Calculated properties

- Mo2AlGeB2 (space group Amm2): a learned potential, which relaxed it where DFT didn't MLIP-optimized volume 11.49 Å3/atom, ΔE<sub>f</sub> (MLIP-only relaxation) -0.293 eV atom⁻¹, energy above hull after MLIP-only relaxation 99 meV per atom
- Li2RhPdH (space group P4/nmm): a learned potential, which relaxed it where DFT didn't MLIP-optimized volume 10.55 Å3/atom, ΔE<sub>f</sub> (MLIP-only relaxation) -0.207 eV atom⁻¹, energy above hull after MLIP-only relaxation 146 meV per atom
- YZr<sub>2</sub> (space group Cmcm): a learned potential, which relaxed it where DFT didn't MLIP-optimized volume 25.46 Å3/atom, ΔE<sub>f</sub> (MLIP-only relaxation) 0.093 eV atom⁻¹, energy above hull after MLIP-only relaxation 93 meV per atom
- YZr2N3 (space group P63/mmc): a learned potential, which relaxed it where DFT didn't MLIP-optimized volume 12.74 Å3/atom, ΔE<sub>f</sub> (MLIP-only relaxation) -1.801 eV atom⁻¹, energy above hull after MLIP-only relaxation 130 meV per atom
- RhPb<sub>3</sub> (space group P6<sub>3</sub>/mcm): the learned potential PET-MAD, at its own relaxed structure and not DFT's MLIP-optimized volume 26.62 Å3/atom, ΔE<sub>f</sub> (MLIP-only relaxation) -0.029 eV atom⁻¹, energy above hull after MLIP-only relaxation 86 meV per atom
- Ti<sub>4</sub>WB<sub>2</sub> (space group Cmmm): a learned potential, which relaxed it where DFT didn't MLIP-optimized volume 13.11 Å3/atom, ΔE<sub>f</sub> (MLIP-only relaxation) -0.402 eV atom⁻¹, energy above hull after MLIP-only relaxation 79 meV per atom
- barium imide (space group P-3m1): a learned potential, which relaxed it where DFT didn't MLIP-optimized volume 20.25 Å3/atom, ΔE<sub>f</sub> (MLIP-only relaxation) -0.413 eV atom⁻¹, energy above hull after MLIP-only relaxation 274 meV per atom
- KAuSi (space group Pnma): a learned potential, which relaxed it where DFT didn't MLIP-optimized volume 27.51 Å3/atom, ΔE<sub>f</sub> (MLIP-only relaxation) -0.003 eV atom⁻¹, energy above hull after MLIP-only relaxation 167 meV per atom
- LuZrH<sub>6</sub> (space group Pm-3): a learned potential, which relaxed it where DFT didn't MLIP-optimized volume 7.30 Å3/atom, ΔE<sub>f</sub> (MLIP-only relaxation) -0.452 eV atom⁻¹, energy above hull after MLIP-only relaxation 110 meV per atom
- orthorhombic Tc5CoRuGe (technetium cobalt ruthenium germanide) (space group No. 25): a learned potential, which relaxed it where DFT didn't MLIP-optimized volume 13.54 Å3/atom, ΔE<sub>f</sub> (MLIP-only relaxation) -0.028 eV atom⁻¹, energy above hull after MLIP-only relaxation 67 meV per atom
- BiNi<sub>3</sub>S<sub>3</sub> (space group C2): a learned potential, which relaxed it where DFT didn't MLIP-optimized volume 17.29 Å3/atom, ΔE<sub>f</sub> (MLIP-only relaxation) -0.343 eV atom⁻¹, energy above hull after MLIP-only relaxation 62 meV per atom
- Os<sub>2</sub>AlP (space group P4/mmm): a learned potential, which relaxed it where DFT didn't MLIP-optimized volume 12.89 Å3/atom, ΔE<sub>f</sub> (MLIP-only relaxation) -0.228 eV atom⁻¹, energy above hull after MLIP-only relaxation 203 meV per atom
- dinickel boride (space group Fm-3m): a learned potential, which relaxed it where DFT didn't MLIP-optimized volume 9.37 Å3/atom, ΔE<sub>f</sub> (MLIP-only relaxation) -0.209 eV atom⁻¹, energy above hull after MLIP-only relaxation 77 meV per atom
- K2Zr2P2O (space group I4/mmm): a learned potential, which relaxed it where DFT didn't MLIP-optimized volume 22.12 Å3/atom, ΔE<sub>f</sub> (MLIP-only relaxation) -1.440 eV atom⁻¹, energy above hull after MLIP-only relaxation 132 meV per atom
- CsPt3Pb4 (space group R-3m): a learned potential, which relaxed it where DFT didn't MLIP-optimized volume 30.63 Å3/atom, ΔE<sub>f</sub> (MLIP-only relaxation) -0.165 eV atom⁻¹, energy above hull after MLIP-only relaxation 63 meV per atom
- Sr<sub>2</sub>LaNi (space group Cmcm): a learned potential, which relaxed it where DFT didn't MLIP-optimized volume 37.31 Å3/atom, ΔE<sub>f</sub> (MLIP-only relaxation) -0.109 eV atom⁻¹, energy above hull after MLIP-only relaxation 39 meV per atom